Within a mean-field microkinetic model on r2SCAN+rVV10//rev-vdW-DF2 (worse than guessing on published processes), thermal ALD of HfSi on Si-terminated HfSi(210) (axes b < c < a) from Hf(N(CH3)2)3Cp, then SiHCl3, then H2 (doses: 10 Pa for 2 s then 100 Pa for 10 s then 100 Pa for 10 s, with 5 s purges) (remark: this model missed its lab check; the model has no sink for the precursor's carbon, so any that stays limits growth; some by-products' volatility is assumed; no growth of HfSi, with solid C favoured; that may be false, as this functional puts deposition too far uphill) is found to have a net Hf atom uptake per ALD cycle at 100 °C of 0.00 atoms/nm², a net Si atom uptake per ALD cycle at 100 °C of 0.00 atoms/nm², a net Hf atom uptake per ALD cycle at 200 °C of 0.00 atoms/nm² and a net Si atom uptake per ALD cycle at 200 °C of 0.00 atoms/nm².